Simulation summary

r2SCAN meta-GGA run on hexagonal ZrB2 (zirconium boride) (#191), AlB2-type phase, under pure shear stress on (10-10) along [0001] finished: stiffness of the softest long-wavelength acoustic wave (at 24.5% shear strain) = 70.0 GPa
r2SCAN meta-GGA run on cubic Al (#225), (111)[11-2] shear superimposed on a constant hydrostatic tensile stress of 2 GPa, other stress components relaxed, stress and strain relative to the hydrostatic state finished: stiffness of the softest long-wavelength acoustic wave (at 10.5% shear strain) = 14.6 GPa, stiffness of the softest long-wavelength acoustic wave (at 14% shear strain) = 9.0 GPa